DFT results

formula & case & functional & remark & lowest eigenvalue of the saddle-point elastic dipole tensor relative to the orientation-averaged ground state (positive for lattice expansion) [eV] & intermediate principal component of the activation elastic dipole, saddle point minus orientation-averaged ground state (positive if it expands the crystal) [eV] & highest principal value of the activation elastic dipole tensor (saddle point minus orientation-averaged ground state, positive for expansion) [eV] \\
\hline
rock-salt magnesia & Ni_{i} diffusion, path: the lowest for long-range travel, charge +2 & r²SCAN & a rival form or path lies close; the supercell may bias an open shell's anisotropy; not checked against measurements & -17.3 & 8.6 & 10.0 \\
β-silicon carbide & migration of the S_{Si}–V_{Si} pair, path: the lowest for long-range travel, charge 0 & r²SCAN & not checked against measurements & -11.0 & 0.5 & 15.9 \\